Calculated properties

| crystal | space group | method | ħω_p [eV] | square root of the mean-square Fermi velocity [×10⁵ m/s] | resistivity–mean free path product (ρλ) [×10⁻¹⁶ Ω m²] | minimum plasma frequency [eV] | max. plasma freq. [eV] | electrical resistivity times electron mean free path (ρ·λ) for transport along the best axis [×10⁻¹⁶ Ω m²] |
|---|---|---|---|---|---|---|---|---|
| SrPtAl9 | P63/mmc | r2SCAN | 4.03 | 6.88 | 21.7 | 3.65 | 4.20 | 19.9 |
| Hg4Mg2PuCe | R-3m | r2SCAN | 2.79 | 3.16 | 23.3 | 2.59 | 2.88 | 22.2 |
| Au6PdV | P4/mmm | r2SCAN | 1.82 | 1.87 | 33.3 | 1.58 | 2.22 | 23.5 |
| Ga3Cu4MgY2 | P-4m2 | r2SCAN | 5.18 | 5.48 | 10.9 | 4.15 | 5.62 | 9.01 |
| Mo6W3Nb | P2_1/m | r2SCAN | 6.94 | 7.90 | 8.40 | 6.89 | 7.01 | 7.83 |
| Pt3Te2 | C2/c | r2SCAN | 3.50 | 4.85 | 20.7 | 3.07 | 4.18 | 15.6 |
| Tm5Si3C | P6_3/mcm | r2SCAN | 2.07 | 2.25 | 28.8 | 1.34 | 3.04 | 15.1 |
| Co3Fe2 | I4/mmm | r2SCAN | 6.80 | 6.83 | 9.26 | 6.70 | 6.85 | 8.31 |